Computed values

crystal	space group	method	remark	net magnetic moment μ [Bohr magnetons per atom]
rhombohedral Ca2Ag3Zn14	R-3m, No. 166	DFT (r2SCAN)	-	0.00
hexagonal GdAsTe	P-62m, No. 189	DFT-PBE	-	0.00
trigonal NaVWCl6	P312, No. 149	r²SCAN+U+rVV10	-	0.00
triclinic Mn5(SO4)6	P-1, No. 2	DFT (r2SCAN)	-	0.37
rock-salt scandium mononitride	Fm-3m, No. 225	r²SCAN+rVV10	-	0.00
orthorhombic CsK5O2I2	Cmmm, No. 65	DFT (r2SCAN)	-	0.00
cubic Zr6IrPb	Pm-3, No. 200	DFT (r2SCAN)	-	0.00
cubic Ba2PbMnO6	Fm-3m, No. 225	DFT-PBE	-	0.30
orthorhombic Cs2NaGdP2	Ibam, No. 72	DFT (r2SCAN)	-	1.17
tetragonal BaCo2Ge2	I4/mmm, No. 139	DFT (r2SCAN)	-	0.00
monoclinic Rb3Ni3PtO8	C2/m, No. 12	r²SCAN+U	the magnetic order is undecided	0.20
Ba3Al2Si3	P-62c	DFT (r2SCAN)	-	0.00